Computed values

crystal  space group  functional  result
LaP3O9  C2221  r²SCAN  energy of formation -2.73 eV per atom
Li8CeO6 (lithium cerium oxide)  R-3  r²SCAN  volume 9.7 Å³ per atom